Simulation summary

| crystal | symmetry | theory | result | experiment |
|---|---|---|---|---|
| ZrCuSiAs-type LaZnAsO | P4/nmm | a calculation of effective masses (r2SCAN on HSE06's structure, without spin-orbit coupling) | m$_{h}$* along the lightest direction 0.31 mₑ; highest hole effective mass in any crystal direction 2.23 mₑ; energy separation to the next band at the valence band maximum 0.00 eV; smallest splitting between the lowest and next conduction bands near the conduction band minimum 0.67 eV; smallest energy separation to the next band among states near the valence band maximum 0.00 eV; energy separation between the CBM and the opposite-spin conduction band edge 0.00 eV | - |
| Ba$_{2}$ThPoO$_{6}$ | P2$_{1}$/c | r2SCAN meta-GGA | m$_{h}$* along the lightest direction 0.63 mₑ; highest hole effective mass in any crystal direction 0.76 mₑ; valence-band DOS effective mass 0.97 mₑ; energy separation to the next band at the valence band maximum 0.02 eV; smallest energy separation to the next band among states near the valence band maximum 0.00 eV; splitting between the spin-up and spin-down valence band maxima 0.00 eV | - |
| TlScGa2O6 | Cm | a calculation of effective masses (r2SCAN on HSE06's structure, without spin-orbit coupling) | m$_{h}$* along the lightest direction 1.28 mₑ; highest hole effective mass in any crystal direction 38.07 mₑ; energy separation to the next band at the valence band maximum 0.22 eV; smallest splitting between the lowest and next conduction bands near the conduction band minimum 2.67 eV; smallest energy separation to the next band among states near the valence band maximum 0.05 eV | - |
| Ba$_{2}$HgMoO$_{6}$ | Fm-3m | a calculation of effective masses (r2SCAN on HSE06's structure, without spin-orbit coupling) | m$_{h}$* along the lightest direction 0.65 mₑ; highest hole effective mass in any crystal direction 0.65 mₑ; energy separation to the next band at the valence band maximum 0.00 eV; smallest splitting between the lowest and next conduction bands near the conduction band minimum 0.11 eV; smallest energy separation to the next band among states near the valence band maximum 0.00 eV | - |
| NaZn$_{3}$ScO$_{5}$ | P3m1 | a calculation of effective masses (r2SCAN on HSE06's structure, without spin-orbit coupling) | m$_{h}$* along the lightest direction 1.39 mₑ; energy separation to the next band at the valence band maximum 0.00 eV; smallest splitting between the lowest and next conduction bands near the conduction band minimum 1.19 eV; smallest energy separation to the next band among states near the valence band maximum 0.00 eV | - |
| Li$_{8}$SiO$_{6}$ | Cm | a calculation of effective masses (r2SCAN on HSE06's structure, without spin-orbit coupling) | m$_{h}$* along the lightest direction 3.97 mₑ; highest hole effective mass in any crystal direction 20.38 mₑ; energy separation to the next band at the valence band maximum 0.20 eV; smallest splitting between the lowest and next conduction bands near the conduction band minimum 2.22 eV; smallest energy separation to the next band among states near the valence band maximum 0.00 eV | - |
| YInS$_{2}$ | R-3m | r2SCAN meta-GGA | m$_{h}$* along the lightest direction 0.18 mₑ; highest hole effective mass in any crystal direction 0.55 mₑ; energy separation to the next band at the valence band maximum 1.69 eV; smallest splitting between the lowest and next conduction bands near the conduction band minimum 0.05 eV; min[E$_{VB1}$(k) − E$_{VB2}$(k)] for the top two valence bands near the VBM (r2SCAN) 1.59 eV | - |
| ordered Ga$_{0.5}$Al$_{1.5}$O$_{3}$ | R3 | a calculation of effective masses (r2SCAN on HSE06's structure, without spin-orbit coupling) | m$_{h}$* along the lightest direction 3.02 mₑ; highest hole effective mass in any crystal direction 3.05 mₑ; energy separation to the next band at the valence band maximum 0.16 eV; smallest splitting between the lowest and next conduction bands near the conduction band minimum 3.32 eV; smallest energy separation to the next band among states near the valence band maximum 0.00 eV | - |
| ZnSiN$_{2}$ | Pmc2$_{1}$ | a calculation of effective masses (r2SCAN on HSE06's structure, without spin-orbit coupling) | m$_{h}$* along the lightest direction 0.52 mₑ; highest hole effective mass in any crystal direction 14.5 mₑ; energy separation to the next band at the valence band maximum 0.24 eV; minimum vertical separation between the two lowest conduction bands near the CBM (r2SCAN) 1.98 eV; smallest energy separation to the next band among states near the valence band maximum 0.07 eV | - |
| BaPbGa$_{4}$O$_{8}$ | Imm2 | a calculation of effective masses (r2SCAN on HSE06's structure, without spin-orbit coupling) | m$_{h}$* along the lightest direction 5.31 mₑ; highest hole effective mass in any crystal direction 10.09 mₑ; energy separation to the next band at the valence band maximum 0.89 eV; smallest splitting between the lowest and next conduction bands near the conduction band minimum 0.86 eV; smallest energy separation to the next band among states near the valence band maximum 0.74 eV | - |
| Zn$_{2}$Sb$_{3}$I | C2/c | a calculation of effective masses (r2SCAN on HSE06's structure, without spin-orbit coupling) | m$_{h}$* along the lightest direction 0.36 mₑ; highest hole effective mass in any crystal direction 3.25 mₑ; energy separation to the next band at the valence band maximum 0.72 eV; smallest splitting between the lowest and next conduction bands near the conduction band minimum 0.57 eV; smallest energy separation to the next band among states near the valence band maximum 0.19 eV; mean m* of the heavier charge carrier (r²SCAN) 0.70 mₑ | - |
| MgB$_{2}$C$_{2}$ | Cmce | a calculation of effective masses (r2SCAN on HSE06's structure, without spin-orbit coupling) | m$_{h}$* along the lightest direction 0.38 mₑ; highest hole effective mass in any crystal direction 12.85 mₑ; energy separation to the next band at the valence band maximum 0.03 eV; smallest splitting between the lowest and next conduction bands near the conduction band minimum 0.00 eV; smallest energy separation to the next band among states near the valence band maximum 0.00 eV; energy separation between the CBM and the opposite-spin conduction band edge 0.00 eV | - |
| Ga$_{3}$O$_{3}$(AsO$_{4}$) | R3m | a calculation of effective masses (r2SCAN on HSE06's structure, without spin-orbit coupling) | m$_{h}$* along the lightest direction 5.34 mₑ; highest hole effective mass in any crystal direction 6.37 mₑ; energy separation to the next band at the valence band maximum 0.36 eV; smallest splitting between the lowest and next conduction bands near the conduction band minimum 3.70 eV; smallest energy separation to the next band among states near the valence band maximum 0.00 eV | - |
| MgGeAs$_{2}$ | I-42d | a calculation of effective masses (r2SCAN on HSE06's structure, without spin-orbit coupling) | m$_{h}$* along the lightest direction 0.24 mₑ; highest hole effective mass in any crystal direction 0.52 mₑ; energy separation to the next band at the valence band maximum 0.21 eV; smallest splitting between the lowest and next conduction bands near the conduction band minimum 0.37 eV; smallest energy separation to the next band among states near the valence band maximum 0.13 eV; mean m* of the heavier charge carrier (r²SCAN) 0.38 mₑ | - |
| CdSiO3 | R-3c | a calculation of effective masses (r2SCAN on HSE06's structure, without spin-orbit coupling) | m$_{h}$* along the lightest direction 1.97 mₑ; highest hole effective mass in any crystal direction 1.98 mₑ; energy separation to the next band at the valence band maximum 0.00 eV; smallest splitting between the lowest and next conduction bands near the conduction band minimum 1.28 eV; smallest energy separation to the next band among states near the valence band maximum 0.00 eV | - |
| AlSn2TaO6 | P-31c | a calculation of effective masses (r2SCAN on HSE06's structure, without spin-orbit coupling) | m$_{h}$* along the lightest direction 0.43 mₑ; highest hole effective mass in any crystal direction 0.87 mₑ; energy separation to the next band at the valence band maximum 0.99 eV; smallest splitting between the lowest and next conduction bands near the conduction band minimum 0.07 eV; smallest energy separation to the next band among states near the valence band maximum 0.59 eV; energy separation between the CBM and the opposite-spin conduction band edge 0.00 eV | - |
| YCuOSe | P4/nmm | a calculation of effective masses (r2SCAN on LDA's structure, without spin-orbit coupling) | m$_{h}$* along the lightest direction 0.60 mₑ; highest hole effective mass in any crystal direction 2.14 mₑ; valence-band DOS effective mass 2.16 mₑ; energy separation to the next band at the valence band maximum 0.00 eV; smallest energy separation to the next band among states near the valence band maximum 0.00 eV; max(⟨m$_{e}$*⟩, ⟨m$_{h}$*⟩) 0.79 mₑ | - |
| ordered GaSb$_{0.2}$P$_{0.8}$ | Cm | a calculation of effective masses (r2SCAN on HSE06's structure, without spin-orbit coupling) | m$_{h}$* along the lightest direction 0.11 mₑ; highest hole effective mass in any crystal direction 17.94 mₑ; energy separation to the next band at the valence band maximum 0.44 eV; smallest splitting between the lowest and next conduction bands near the conduction band minimum 0.16 eV; smallest energy separation to the next band among states near the valence band maximum 0.36 eV; mean m* of the heavier charge carrier (r²SCAN) 0.30 mₑ | - |
| α-HfNBr | - | r2SCAN+D4 | m$_{h}$* along the lightest direction 0.36 mₑ; energy separation to the next band at the valence band maximum 0.65 eV; average in-plane electron effective mass 0.35 mₑ | - |
| tetragonal LiInO$_{2}$ | - | a calculation of effective masses (r2SCAN on HSE06's structure, without spin-orbit coupling) | m$_{h}$* along the lightest direction 0.89 mₑ; highest hole effective mass in any crystal direction 44.12 mₑ; energy separation to the next band at the valence band maximum 0.20 eV; smallest splitting between the lowest and next conduction bands near the conduction band minimum 3.45 eV; smallest energy separation to the next band among states near the valence band maximum 0.00 eV | - |
| Sr2MgTeO6 | I4/m | a calculation of effective masses (r2SCAN on HSE06's structure, without spin-orbit coupling) | m$_{h}$* along the lightest direction 1.17 mₑ; highest hole effective mass in any crystal direction 2.85 mₑ; energy separation to the next band at the valence band maximum 0.00 eV; smallest splitting between the lowest and next conduction bands near the conduction band minimum 2.48 eV; smallest energy separation to the next band among states near the valence band maximum 0.00 eV | - |
| CdZnSi$_{2}$As$_{4}$ | I-4 | a calculation of effective masses (r2SCAN on HSE06's structure, without spin-orbit coupling) | m$_{h}$* along the lightest direction 0.33 mₑ; highest hole effective mass in any crystal direction 0.47 mₑ; energy separation to the next band at the valence band maximum 0.13 eV; smallest splitting between the lowest and next conduction bands near the conduction band minimum 0.21 eV; smallest energy separation to the next band among states near the valence band maximum 0.06 eV; energy separation between the CBM and the opposite-spin conduction band edge 0.00 eV | - |
| PtGeS | Pca2$_{1}$ | a calculation of effective masses (r2SCAN on HSE06's structure, without spin-orbit coupling) | m$_{h}$* along the lightest direction 0.31 mₑ; highest hole effective mass in any crystal direction 0.72 mₑ; energy separation to the next band at the valence band maximum 0.52 eV; smallest splitting between the lowest and next conduction bands near the conduction band minimum 0.34 eV; smallest energy separation to the next band among states near the valence band maximum 0.00 eV; maximum electron or hole effective mass over all directions (r2SCAN) 0.72 mₑ | - |
| BaPb2HfO6 | R3 | a calculation of effective masses (r2SCAN on HSE06's structure, without spin-orbit coupling) | m$_{h}$* along the lightest direction 1.83 mₑ; highest hole effective mass in any crystal direction 6.33 mₑ; energy separation to the next band at the valence band maximum 0.59 eV; minimum vertical separation between the two lowest conduction bands near the CBM (r2SCAN) 2.02 eV; smallest energy separation to the next band among states near the valence band maximum 0.25 eV | - |
| K$_{2}$BaSbH | P4/mmm | a calculation of effective masses (r2SCAN on HSE06's structure, without spin-orbit coupling) | m$_{h}$* along the lightest direction 0.26 mₑ; highest hole effective mass in any crystal direction 4.44 mₑ; energy separation to the next band at the valence band maximum 0.00 eV; smallest splitting between the lowest and next conduction bands near the conduction band minimum 0.00 eV; smallest energy separation to the next band among states near the valence band maximum 0.00 eV | - |
| Cs$_{2}$HgPdCl$_{6}$ | I4/mmm | a calculation of effective masses (r2SCAN on HSE06's structure, without spin-orbit coupling) | m$_{h}$* along the lightest direction 1.23 mₑ; highest hole effective mass in any crystal direction 4.17 mₑ; energy separation to the next band at the valence band maximum 0.16 eV; smallest splitting between the lowest and next conduction bands near the conduction band minimum 1.51 eV; smallest energy separation to the next band among states near the valence band maximum 0.06 eV; maximum electron or hole effective mass over all directions (r2SCAN) 4.17 mₑ | - |
| SnSe | Pnma | a calculation of effective masses (r2SCAN on HSE06+D3's structure, without spin-orbit coupling) | m$_{h}$* along the lightest direction 0.09 mₑ; highest hole effective mass in any crystal direction 0.79 mₑ; energy separation to the next band at the valence band maximum 0.46 eV; smallest splitting between the lowest and next conduction bands near the conduction band minimum 0.85 eV; smallest energy separation to the next band among states near the valence band maximum 0.11 eV | hole mass = 0.15 m_e (orthorhombic, density-of-states) |
| Ba$_{7}$HfSn$_{6}$O$_{21}$ | R-3 | a calculation of effective masses (r2SCAN on HSE06's structure, without spin-orbit coupling) | m$_{h}$* along the lightest direction 2.02 mₑ; highest hole effective mass in any crystal direction 2.04 mₑ; energy separation to the next band at the valence band maximum 0.00 eV; smallest splitting between the lowest and next conduction bands near the conduction band minimum 2.90 eV; smallest energy separation to the next band among states near the valence band maximum 0.00 eV; energy separation between the CBM and the opposite-spin conduction band edge 0.00 eV | - |
| Pb$_{2}$InNbO$_{6}$ | Amm2 | a calculation of effective masses (r2SCAN on HSE06's structure, without spin-orbit coupling) | m$_{h}$* along the lightest direction 0.46 mₑ; highest hole effective mass in any crystal direction 1.32 mₑ; energy separation to the next band at the valence band maximum 1.01 eV; smallest splitting between the lowest and next conduction bands near the conduction band minimum 0.34 eV; smallest energy separation to the next band among states near the valence band maximum 0.88 eV | - |
| ZnSc2S4 | Fd-3m | a calculation of effective masses (r2SCAN on HSE06's structure, without spin-orbit coupling) | m$_{h}$* along the lightest direction 0.80 mₑ; highest hole effective mass in any crystal direction 0.80 mₑ; energy separation to the next band at the valence band maximum 0.00 eV; smallest splitting between the lowest and next conduction bands near the conduction band minimum 0.88 eV; smallest energy separation to the next band among states near the valence band maximum 0.00 eV; mean m* of the heavier charge carrier (r²SCAN) 0.80 mₑ | - |
| AgCuZrS$_{3}$ | Pmma | a calculation of effective masses (r2SCAN on HSE06's structure, without spin-orbit coupling) | m$_{h}$* along the lightest direction 0.26 mₑ; highest hole effective mass in any crystal direction 3.80 mₑ; energy separation to the next band at the valence band maximum 0.39 eV; smallest splitting between the lowest and next conduction bands near the conduction band minimum 0.29 eV; smallest energy separation to the next band among states near the valence band maximum 0.31 eV; energy separation between the CBM and the opposite-spin conduction band edge 0.00 eV | - |
| RbCuO | Pnma | a calculation of effective masses (r2SCAN on HSE06's structure, without spin-orbit coupling) | m$_{h}$* along the lightest direction 0.34 mₑ; highest hole effective mass in any crystal direction 43.19 mₑ; energy separation to the next band at the valence band maximum 0.05 eV; smallest splitting between the lowest and next conduction bands near the conduction band minimum 0.07 eV; smallest energy separation to the next band among states near the valence band maximum 0.00 eV | - |